First-principles data

In2PAs (space group P-4m2); GFN1-xTB (tight binding); volume per atom: 27.2 Å^3/atom
GeSi2C2Sn (space group Imm2, No. 44); PBEsol; a: 3.110 Å; unit cell dimension b: 11.40 Å; c-axis lattice parameter: 4.981 Å; crystallographic density D_x: 5.106 g/cm^3; nearest-neighbor distance averaged over all atoms: 2.043 Å